Q: What does HSE06 give for the Al_Si–Si_C complex in 4H-silicon carbide (on the quasi-cubic site of C and the quasi-cubic site of Si, net spin 0 μB at charge +1 and 1 μB at charge 0) (remark: such values missed their lab check)?
A: The emission FWHM at 0 K for electron capture in charge state +1 is 0.37 eV.

Task: estimate the DD-r²SCAN result for Va_Y in cubic yttrium oxide (Y site with O coordination number 6 and average bond distance 2.28 Å, supercell moment 1 μB for charge 0, 0 μB for charge -1) (remark: one charge is never the lowest (negative U); such values missed their lab check).
Answer: emission FWHM at 0 K for electron capture in charge state 0 0.63 eV